Relaxed structures from a DFT study of these cases:
- Pt on Si's site with added H near the interface of Si3N4 on Si(001)
- Pt on Si's site near the interface of Si3N4 on Si(001)

They can include metastable forms and reference structures, such as a clean host or a free molecule. Learned potentials proposed many of the starting structures, and made any amorphous part.

A periodic cell (H19N72PtSi162, charge -1, net moment 2 μB), relaxed in HSE06:
254
Lattice="11.5491 0 0 0 11.5491 0 0.5542 0.4135 28.1478" pbc="T T T"
N 6.87 3.531 0.037
Si 6.558 8.943 0.029
N 11.412 5.008 0.109
N 6.549 10.63 0.118
H 0.102 5.977 0.272
N 4.046 3.94 0.468
N 4.156 0.223 0.571
Si 9.708 0.452 0.802
Si 9.926 4.549 0.982
Si 9.716 8.472 0.962
Si 2.492 3.462 1.146
Si 5.646 3.8 1.216
Si 2.55 11.521 1.236
Si 2.824 7.723 1.347
Si 5.642 11.409 1.408
Si 5.216 7.831 1.553
Si 9.963 2.363 2.221
Si 2.133 5.659 2.348
Si 9.775 6.389 2.372
Si 5.89 5.806 2.512
Si 9.634 10.203 2.483
Si 5.99 1.914 2.577
Si 2.173 9.642 2.582
Si 2.271 1.806 2.706
Si 5.716 9.678 2.93
Si 8.033 2.159 3.729
Si 0.19 6.053 3.7
Si 0.202 2.148 3.79
Si 7.878 6.05 3.772
Si 0.106 9.885 3.766
Si 3.971 5.771 3.891
Si 7.825 9.851 3.951
Si 4.148 1.93 4.061
Si 3.845 9.739 4.227
Si 0.184 4.109 5.113
Si 7.93 4.079 5.12
Si 0.176 7.927 5.137
Si 0.168 0.223 5.196
Si 7.893 0.269 5.229
Si 7.851 7.889 5.237
Si 4.049 3.929 5.308
Si 3.953 7.701 5.319
Si 4.007 0.124 5.503
Si 9.829 4.061 6.519
Si 9.812 7.865 6.537
Si 9.811 0.177 6.601
Si 2.063 4.032 6.569
Si 6.022 4.032 6.568
Si 2.025 7.847 6.616
Si 5.932 7.839 6.603
Si 2.013 0.203 6.695
Si 6.015 0.186 6.693
Si 9.812 2.148 7.913
Si 9.814 5.965 7.923
Si 9.808 9.762 7.946
Si 5.978 2.148 7.988
Si 2.039 2.154 7.994
Si 2.056 5.935 7.966
Si 5.968 5.934 7.966
Si 2.069 9.766 7.981
Si 5.973 9.754 7.982
Si 4.008 2.157 9.305
Si 7.915 2.152 9.318
Si 11.702 5.948 9.329
Si 4.009 5.952 9.299
Si 7.898 5.963 9.305
Si 7.891 9.734 9.341
Si 4.02 9.773 9.317
Si 11.681 2.153 9.35
Si 11.712 9.741 9.353
Si 4.017 0.186 10.605
Si 7.9 0.179 10.599
Si 11.709 0.172 10.622
Si 3.998 4.067 10.699
Si 7.894 4.081 10.697
Si 11.701 4.077 10.723
Si 4.016 7.844 10.712
Si 7.869 7.822 10.752
Si 11.732 7.821 10.759
Si 5.962 0.217 11.918
Si 2.092 0.203 11.956
Si 5.945 4.077 12.028
Si 9.799 11.675 11.974
Si 2.079 4.071 12.081
Si 9.797 4.072 12.091
Si 2.125 7.827 12.143
Si 5.914 7.824 12.123
Si 9.797 7.785 12.118
Si 2.144 2.107 13.331
Si 5.893 2.127 13.287
Si 9.809 2.062 13.277
Si 2.087 9.864 13.341
Si 5.964 9.877 13.29
Si 9.796 9.761 13.364
Si 2.147 5.91 13.607
Si 5.876 5.892 13.569
Si 9.803 5.914 13.601
H 4.023 3.698 13.893
Si 7.845 2.015 14.522
Si 11.743 2.02 14.586
Si 4.046 10.077 14.606
Pt 4.034 2.313 14.736
Si 7.858 9.746 14.684
Si 11.714 9.785 14.717
Si 7.809 5.84 14.927
Si 11.767 5.919 14.991
Si 4.026 5.897 15.143
Si 7.836 11.727 15.932
Si 4.119 8.233 15.956
Si 11.663 11.732 16.024
Si 4.019 0.387 16.111
Si 7.857 3.729 16.08
Si 11.732 3.78 16.099
Si 7.767 7.869 16.148
Si 11.847 7.98 16.246
Si 3.996 3.784 16.623
H 9.619 9.804 17.135
Si 9.69 0.677 17.268
Si 9.799 3.151 17.276
Si 9.745 8.311 17.3
Si 2.37 8.69 17.397
Si 6 11.699 17.391
Si 2.027 11.789 17.4
Si 5.895 8.539 17.462
Si 6.161 3.213 17.654
Si 1.821 3.309 17.745
N 6.086 10.13 18.186
N 2.113 10.245 18.267
N 1.633 1.64 18.487
N 6.279 1.55 18.466
N 2.771 7.441 18.556
N 5.65 7.378 18.738
H 6.362 6.655 18.775
N 9.811 3.99 18.875
H 11.585 7.197 18.897
H 6.841 10.093 18.877
N 6.662 4.336 18.956
N 1.335 4.528 18.956
N 4.023 5.105 19.447
Si 4.178 6.838 19.409
N 11.141 9.883 19.44
Si 9.941 11.15 19.382
Si 1.358 7.34 19.54
Si 9.834 8.71 19.611
Si 8.235 4.064 19.672
Si 11.334 4.241 19.76
Si 1.252 10.15 19.788
Si 0.791 1.364 20.039
N 8.767 10.072 20.12
N 10.682 0.861 20.216
Si 6.421 1.698 20.214
Si 5.381 4.307 20.189
Si 2.472 4.902 20.264
H 10.063 1.645 20.385
N 7.832 2.623 20.622
N 1.633 8.735 20.559
N 5.114 2.714 20.712
N 0.506 2.917 20.66
N 1.745 6.339 20.823
N 1.6 11.536 20.809
H 4.005 10.24 20.888
N 9.313 7.763 20.994
H 6.152 8.691 21.027
N 8.402 5.049 21.09
N 4.158 7.175 21.188
N 10.956 5.06 21.275
N 6.001 0.574 21.512
Si 2.581 7.724 21.53
H 6.525 5.794 21.605
Si 8.368 9.222 21.593
N 5.787 5.107 21.669
Si 9.604 6.149 21.685
N 6.641 9.237 21.733
N 3.093 4.381 21.815
N 4.002 10.406 21.894
Si 11.254 3.481 22.042
Si 8.312 3.59 21.993
Si 4.894 1.8 22.158
Si 4.287 5.705 22.205
Si 2.66 11.481 22.224
Si 5.715 10.585 22.289
N 3.18 1.58 22.366
N 9.791 2.769 22.383
H 11.604 8.719 22.452
Si 2.51 3.111 22.831
H 11.024 11.581 22.808
N 11.316 7.96 23.055
N 2.417 8.08 23.119
N 0.828 3.049 23.218
N 8.979 9.544 23.23
N 9.287 6.422 23.42
N 8.008 3.808 23.707
N 5.446 2.03 23.821
Si 9.823 8.087 23.822
N 2.098 10.847 23.803
N 10.893 11.534 23.816
N 8.23 0.946 23.871
Si 9.117 2.414 23.904
N 4.224 5.944 23.916
Si 1.114 7.431 23.94
N 6.065 10.821 24.004
N 1.37 5.791 24.111
H 4.428 7.93 24.249
Si 9.234 11.08 24.181
Si 2.668 9.259 24.31
Si 6.594 0.88 24.446
N 3.084 3.523 24.376
H 0.611 5.276 24.542
Si 8.399 5.324 24.478
Si 2.838 5.197 24.749
N 4.3 8.832 24.696
Si 11.997 2.75 24.84
Si 0.803 11.546 24.771
N 7.046 6.287 24.895
Si 5.495 5.635 25.018
N 10.29 2.522 25.071
Si 4.468 2.788 25.068
N 1.407 8.446 25.324
Si 5.564 9.771 25.284
N 1.3 1.488 25.536
N 10.101 8.403 25.548
N 5.234 4.135 25.79
N 11.955 4.084 25.91
N 8.808 10.832 25.856
N 9.123 4.889 26.013
N 11.891 10.723 26.145
N 6.58 1.003 26.19
N 3.931 1.721 26.313
Si 10.314 3.726 26.253
N 6.986 8.833 26.282
Si 11.662 9.048 26.253
Si 6.772 7.066 26.445
Si 8.822 9.222 26.351
N 2.82 5.332 26.492
N 4.762 10.571 26.527
N 5.196 6.511 26.567
Si 2.314 1.713 26.941
Si 5.044 0.626 27.001
H 4.04 10.034 26.984
Si 8.002 11.93 27.033
Si 4.446 5.056 27.071
Si 1.427 4.566 27.166
H 10.254 3.246 27.634
Si 8.589 5.083 27.68
N 7.792 6.581 27.694
Si 11.996 11.079 27.823
N 9.031 1.317 27.906
N 2.074 3.176 27.941
N 11.598 9.257 28.019
N 2.036 11.884 27.998
H 7.762 2.978 28.129
H 8.385 7.313 28.07
H 2.997 8.321 28.065
N 8.841 8.996 28.059

A periodic cell (H19N72PtSi162, charge -2, net moment 1 μB), relaxed in HSE06:
254
Lattice="11.5491 0 0 0 11.5491 0 0.5542 0.4135 28.1478" pbc="T T T"
N 6.87 3.529 0.034
Si 6.557 8.941 0.028
N 11.409 5.005 0.111
N 6.547 10.628 0.117
H 0.104 5.971 0.284
N 4.047 3.934 0.467
N 4.155 0.221 0.57
Si 9.706 0.449 0.804
Si 9.922 4.546 0.983
Si 9.715 8.47 0.961
Si 2.492 3.458 1.146
Si 5.647 3.794 1.215
Si 2.549 11.517 1.235
Si 2.826 7.717 1.345
Si 5.641 11.405 1.409
Si 5.218 7.825 1.552
Si 9.963 2.358 2.224
Si 2.135 5.651 2.347
Si 9.775 6.384 2.371
Si 5.891 5.798 2.511
Si 9.634 10.198 2.483
Si 5.992 1.908 2.577
Si 2.176 9.636 2.58
Si 2.272 1.8 2.706
Si 5.718 9.672 2.929
Si 8.034 2.149 3.732
Si 0.192 6.041 3.696
Si 0.203 2.138 3.791
Si 7.879 6.038 3.771
Si 0.108 9.875 3.764
Si 3.973 5.76 3.891
Si 7.827 9.84 3.952
Si 4.149 1.92 4.062
Si 3.846 9.727 4.227
Si 0.187 4.098 5.114
Si 7.933 4.068 5.122
Si 0.181 7.912 5.13
Si 0.171 0.211 5.196
Si 7.897 0.256 5.232
Si 7.855 7.874 5.235
Si 4.052 3.918 5.31
Si 3.955 7.688 5.319
Si 4.01 0.112 5.504
Si 9.833 4.047 6.521
Si 9.82 7.84 6.528
Si 9.816 0.16 6.602
Si 2.065 4.018 6.572
Si 6.026 4.018 6.571
Si 2.025 7.83 6.614
Si 5.937 7.822 6.601
Si 2.016 0.188 6.697
Si 6.019 0.171 6.695
Si 9.819 2.133 7.915
Si 9.821 5.948 7.929
Si 9.818 9.733 7.932
Si 2.043 2.139 7.997
Si 5.983 2.132 7.991
Si 2.058 5.92 7.969
Si 5.974 5.92 7.97
Si 2.07 9.747 7.979
Si 5.979 9.735 7.979
Si 4.013 2.138 9.308
Si 7.923 2.133 9.32
Si 4.013 5.934 9.3
Si 7.904 5.942 9.311
Si 11.709 5.924 9.342
Si 4.023 9.748 9.308
Si 7.908 9.703 9.325
Si 11.712 9.72 9.35
Si 11.685 2.136 9.356
Si 4.024 0.154 10.593
Si 7.924 11.692 10.575
Si 11.713 11.698 10.619
Si 4.006 4.053 10.701
Si 7.895 4.06 10.706
Si 11.717 4.053 10.742
Si 4.019 7.825 10.714
Si 7.87 7.802 10.757
Si 11.737 7.803 10.765
Si 2.095 0.19 11.941
Si 5.992 0.176 11.873
Si 5.946 4.029 12.036
Si 9.806 11.668 11.976
Si 2.102 4.032 12.101
Si 9.802 4.05 12.097
Si 5.915 7.796 12.134
Si 9.8 7.773 12.123
Si 2.131 7.807 12.152
Si 5.812 2.043 13.245
Si 9.808 2.048 13.3
Si 2.246 2.057 13.34
Si 2.1 9.854 13.335
Si 5.96 9.861 13.281
Si 9.799 9.755 13.368
Si 2.163 5.888 13.617
Si 5.863 5.857 13.578
Si 9.803 5.9 13.605
H 4.07 3.831 13.991
Si 7.79 2.006 14.486
Si 11.793 2.015 14.557
Si 4.051 10.099 14.615
Si 7.853 9.747 14.682
Si 11.724 9.787 14.715
Pt 4.072 2.403 14.768
Si 7.802 5.829 14.927
Si 11.773 5.909 14.99
Si 4.023 5.882 15.179
Si 4.118 8.242 15.945
Si 7.824 11.738 15.924
Si 11.676 11.743 16.017
Si 4.019 0.436 16.075
Si 7.827 3.712 16.07
Si 11.747 3.768 16.094
Si 7.758 7.867 16.146
Si 11.854 7.979 16.243
Si 3.964 3.801 16.663
H 9.619 9.802 17.134
Si 9.691 0.682 17.247
Si 9.793 3.154 17.256
Si 9.744 8.308 17.29
Si 2.044 0.261 17.393
Si 2.38 8.707 17.395
Si 5.981 11.72 17.379
Si 5.883 8.558 17.458
Si 6.12 3.247 17.654
Si 1.837 3.34 17.758
N 6.074 10.15 18.182
N 2.121 10.263 18.268
N 6.26 1.568 18.465
N 1.636 1.656 18.491
N 2.775 7.464 18.57
H 6.351 6.665 18.759
N 5.654 7.404 18.751
N 9.807 3.996 18.868
H 11.584 7.216 18.908
H 6.841 10.115 18.86
N 6.66 4.357 18.966
N 1.326 4.553 18.974
Si 4.182 6.864 19.42
N 11.143 9.89 19.434
Si 9.941 11.157 19.362
N 4.023 5.139 19.487
Si 1.359 7.361 19.546
Si 9.839 8.715 19.601
Si 8.232 4.072 19.665
Si 11.327 4.25 19.758
Si 1.253 10.166 19.78
Si 0.787 1.375 20.027
N 8.771 10.076 20.111
N 10.678 0.865 20.208
Si 6.412 1.714 20.203
Si 5.385 4.33 20.198
Si 2.466 4.928 20.274
H 10.059 1.651 20.358
N 7.829 2.63 20.619
N 1.631 8.758 20.569
N 5.115 2.736 20.723
N 0.494 2.922 20.659
N 1.742 6.365 20.837
N 1.595 11.549 20.811
H 3.996 10.243 20.89
N 9.316 7.772 20.995
H 6.16 8.72 21.002
N 8.401 5.054 21.09
N 4.161 7.203 21.205
N 10.952 5.067 21.279
N 5.995 0.589 21.51
Si 2.582 7.747 21.534
H 6.519 5.815 21.623
Si 8.37 9.232 21.582
N 5.787 5.122 21.689
Si 9.6 6.155 21.681
N 6.641 9.251 21.725
N 3.081 4.399 21.827
N 3.997 10.417 21.895
Si 11.249 3.486 22.038
Si 8.309 3.594 21.987
Si 4.892 1.813 22.157
Si 4.281 5.722 22.207
Si 2.655 11.493 22.219
Si 5.713 10.597 22.28
N 3.178 1.591 22.37
N 9.787 2.774 22.384
H 11.601 8.705 22.427
Si 2.505 3.122 22.831
H 11.021 11.587 22.806
N 11.315 7.97 23.06
N 2.414 8.091 23.126
N 0.823 3.055 23.219
N 8.974 9.552 23.227
N 9.28 6.43 23.419
N 8.005 3.813 23.706
N 5.442 2.036 23.825
Si 9.819 8.095 23.816
N 2.096 10.857 23.804
N 10.889 11.541 23.814
N 8.227 0.952 23.873
Si 9.113 2.421 23.901
N 4.216 5.953 23.923
Si 1.112 7.441 23.942
N 6.062 10.827 24
N 1.364 5.801 24.122
H 4.422 7.937 24.247
Si 9.229 11.085 24.177
Si 2.665 9.27 24.311
Si 6.59 0.885 24.445
N 3.077 3.528 24.382
H 0.602 5.285 24.546
Si 8.395 5.33 24.473
N 4.296 8.838 24.698
Si 11.994 2.754 24.838
Si 2.833 5.203 24.752
Si 0.798 11.551 24.769
N 7.041 6.289 24.896
Si 5.489 5.639 25.018
N 10.286 2.525 25.07
Si 4.463 2.792 25.068
N 1.406 8.455 25.329
Si 5.562 9.777 25.28
N 1.295 1.492 25.537
N 10.098 8.406 25.545
N 5.231 4.138 25.791
N 11.952 4.085 25.913
N 8.804 10.834 25.854
N 9.12 4.893 26.011
N 11.883 10.729 26.144
N 6.578 1.006 26.191
N 3.928 1.723 26.314
Si 10.31 3.729 26.251
N 6.985 8.834 26.28
Si 11.657 9.053 26.25
Si 8.819 9.224 26.348
Si 6.77 7.068 26.445
N 2.818 5.334 26.497
N 4.763 10.575 26.526
N 5.195 6.513 26.572
Si 2.311 1.713 26.94
Si 5.043 0.629 27.001
H 4.042 10.035 26.982
Si 7.999 11.93 27.032
Si 4.444 5.056 27.073
Si 1.425 4.566 27.168
H 10.244 3.246 27.631
Si 8.588 5.083 27.678
N 7.791 6.581 27.694
Si 11.992 11.081 27.822
N 9.029 1.314 27.908
N 2.072 3.175 27.941
N 11.595 9.26 28.017
N 2.034 11.882 27.996
H 7.765 2.977 28.127
H 8.385 7.313 28.069
H 3 8.314 28.063
N 8.84 8.995 28.056

A periodic cell (H19N72PtSi162, charge -3), relaxed in HSE06:
254
Lattice="11.5491 0 0 0 11.5491 0 0.5542 0.4135 28.1478" pbc="T T T"
N 6.875 3.545 0.025
Si 6.566 8.955 0.031
N 11.416 5.021 0.091
N 6.558 10.641 0.116
H 0.12 5.983 0.272
N 4.051 3.949 0.451
N 4.163 0.233 0.566
Si 9.713 0.464 0.793
Si 9.936 4.565 0.982
Si 9.725 8.478 0.958
Si 2.498 3.476 1.134
Si 5.649 3.814 1.205
Si 2.556 11.534 1.234
Si 2.831 7.747 1.334
Si 5.649 11.424 1.406
Si 5.22 7.85 1.55
Si 9.971 2.379 2.211
Si 2.142 5.679 2.329
Si 9.785 6.406 2.364
Si 5.892 5.821 2.496
Si 9.64 10.218 2.469
Si 5.995 1.933 2.566
Si 2.181 9.66 2.579
Si 2.279 1.826 2.695
Si 5.723 9.696 2.927
Si 8.037 2.186 3.712
Si 0.206 6.077 3.68
Si 0.212 2.177 3.773
Si 7.88 6.068 3.751
Si 0.112 9.91 3.757
Si 3.976 5.792 3.877
Si 7.834 9.873 3.944
Si 4.154 1.955 4.051
Si 3.852 9.76 4.225
Si 0.196 4.139 5.095
Si 7.935 4.106 5.103
Si 0.188 7.945 5.117
Si 0.177 0.258 5.177
Si 7.899 0.301 5.21
Si 7.856 7.901 5.217
Si 4.055 3.954 5.298
Si 3.959 7.719 5.311
Si 4.014 0.152 5.493
Si 9.838 4.101 6.493
Si 9.822 7.867 6.503
Si 9.818 0.228 6.572
Si 2.07 4.061 6.559
Si 6.03 4.061 6.556
Si 2.03 7.869 6.604
Si 5.942 7.859 6.589
Si 2.017 0.236 6.681
Si 6.025 0.219 6.678
Si 9.821 2.205 7.893
Si 9.824 5.984 7.92
Si 9.818 9.788 7.859
Si 2.046 2.187 7.984
Si 5.987 2.18 7.978
Si 2.06 5.96 7.963
Si 5.978 5.959 7.961
Si 2.074 9.796 7.957
Si 5.985 9.782 7.956
Si 4.017 2.188 9.296
Si 7.93 2.203 9.303
Si 11.684 2.206 9.337
Si 4.018 5.982 9.293
Si 7.906 5.98 9.307
Si 11.711 5.969 9.339
Si 4.028 9.816 9.287
Si 7.937 9.763 9.266
Si 11.685 9.773 9.283
Si 7.942 0.197 10.519
Si 11.684 0.193 10.547
Si 4.025 0.216 10.59
Si 4.009 4.096 10.697
Si 7.873 4.108 10.732
Si 4.025 7.893 10.681
Si 7.896 7.882 10.698
Si 11.726 7.885 10.713
Si 11.742 4.105 10.761
Si 6.035 0.272 11.824
Si 2.037 0.266 11.866
Si 9.806 11.71 11.941
Si 2.132 4.106 12.133
Si 5.916 4.105 12.079
Si 9.806 4.077 12.092
Si 9.805 7.807 12.095
Si 2.112 7.92 12.087
Si 5.952 7.91 12.056
Si 5.949 9.964 13.234
Si 2.2 2.078 13.318
Si 5.852 2.085 13.269
Si 9.812 2.07 13.297
Si 9.801 9.791 13.332
Si 2.124 9.964 13.293
Si 5.84 6.032 13.506
Si 9.813 5.923 13.594
Si 2.212 6.054 13.554
Si 7.822 2.009 14.469
Si 11.775 2.025 14.528
Si 4.059 10.684 14.487
Si 7.847 9.773 14.637
Pt 4.047 1.594 14.675
Si 11.739 9.802 14.664
Si 7.777 5.85 14.875
Si 11.82 5.926 14.948
Si 4.049 6.309 15.085
H 4.041 3.303 15.352
Si 4.125 8.699 15.816
Si 7.823 11.733 15.92
Si 7.842 3.711 16.047
Si 11.681 11.735 15.98
Si 11.775 3.764 16.078
Si 7.758 7.878 16.091
Si 11.857 7.987 16.199
Si 4.036 0.504 16.733
Si 4.007 2.843 16.919
Si 9.807 3.149 17.246
H 9.621 9.805 17.163
Si 9.709 0.671 17.25
Si 9.739 8.304 17.261
Si 5.894 8.553 17.412
Si 2.37 8.705 17.363
Si 1.917 11.724 17.515
Si 6.14 11.607 17.564
Si 6.256 3.04 17.707
Si 1.766 3.137 17.796
N 6.234 10.032 18.297
N 2.009 10.175 18.333
H 6.262 6.516 18.503
N 2.77 7.433 18.514
N 6.575 1.437 18.591
N 1.389 1.529 18.574
N 5.623 7.3 18.609
N 9.807 3.963 18.883
H 11.593 7.162 18.863
H 7.024 9.931 18.942
N 6.684 4.258 18.958
N 1.342 4.422 18.971
Si 4.173 6.792 19.333
N 4.033 5.058 19.43
Si 9.876 11.144 19.41
Si 1.366 7.315 19.501
N 11.075 9.876 19.513
Si 9.787 8.691 19.588
Si 8.25 4.037 19.702
Si 11.326 4.197 19.768
Si 1.184 10.101 19.843
Si 0.644 1.296 20.134
N 8.688 10.035 20.098
Si 5.386 4.249 20.158
Si 2.489 4.854 20.231
Si 6.504 1.656 20.294
N 10.545 0.791 20.395
H 9.932 1.579 20.571
N 1.594 8.678 20.579
N 7.852 2.636 20.723
N 5.134 2.651 20.698
N 0.433 2.873 20.704
N 1.766 6.295 20.774
H 3.998 10.202 20.902
N 1.521 11.486 20.883
N 9.303 7.76 21.005
N 8.402 5.064 21.105
N 4.169 7.146 21.145
H 6.123 8.649 21.079
N 10.962 5.067 21.274
Si 2.585 7.675 21.506
N 6.028 0.546 21.572
N 5.793 5.057 21.644
H 6.525 5.749 21.552
Si 8.348 9.204 21.591
Si 9.61 6.154 21.683
N 3.096 4.349 21.801
N 6.622 9.196 21.778
N 3.995 10.398 21.903
Si 8.298 3.637 22.049
Si 11.245 3.51 22.072
Si 4.888 1.772 22.158
Si 4.299 5.676 22.166
Si 2.642 11.459 22.232
Si 5.708 10.559 22.314
N 3.173 1.557 22.371
H 11.608 8.661 22.377
N 9.783 2.842 22.458
Si 2.507 3.094 22.827
H 11.023 11.587 22.805
N 11.323 7.963 23.051
N 2.434 8.055 23.103
N 0.828 3.051 23.235
N 8.978 9.551 23.226
N 9.296 6.426 23.427
N 5.442 2.023 23.822
N 7.976 3.827 23.763
Si 9.83 8.096 23.811
N 2.106 10.831 23.819
N 10.898 11.541 23.816
N 8.23 0.955 23.881
Si 9.098 2.435 23.947
N 4.241 5.93 23.887
Si 1.121 7.422 23.923
N 6.064 10.81 24.024
N 1.378 5.782 24.095
H 4.444 7.924 24.242
Si 9.238 11.087 24.176
Si 2.675 9.238 24.297
Si 6.59 0.874 24.443
N 3.092 3.517 24.368
H 0.624 5.264 24.531
Si 8.409 5.345 24.496
Si 2.851 5.192 24.725
N 4.305 8.82 24.699
Si 11.985 2.742 24.849
Si 0.809 11.54 24.769
N 7.053 6.305 24.901
Si 5.504 5.638 25.002
N 10.28 2.515 25.111
Si 4.475 2.789 25.063
N 1.411 8.431 25.314
Si 5.562 9.764 25.299
N 1.301 1.485 25.536
N 10.107 8.408 25.541
N 5.241 4.14 25.781
N 11.958 4.087 25.906
N 8.813 10.837 25.853
N 9.143 4.915 26.028
N 11.9 10.717 26.141
N 6.58 1.006 26.188
Si 11.67 9.042 26.246
N 3.935 1.724 26.31
Si 10.322 3.74 26.27
N 6.987 8.84 26.286
Si 8.827 9.227 26.346
Si 6.769 7.076 26.448
N 2.826 5.336 26.471
N 4.758 10.57 26.536
N 5.194 6.519 26.553
Si 2.319 1.717 26.936
Si 5.047 0.628 27
H 4.037 10.038 27.001
Si 8.007 11.938 27.028
Si 4.448 5.062 27.056
Si 1.435 4.575 27.154
H 10.271 3.273 27.656
Si 8.596 5.101 27.69
N 7.787 6.592 27.699
Si 12.002 11.081 27.818
N 9.038 1.33 27.893
N 2.081 3.185 27.928
N 11.607 9.256 28.013
N 2.042 11.889 27.994
H 7.768 2.992 28.12
H 8.375 7.328 28.076
H 3.009 8.352 28.052
N 8.847 9.003 28.053
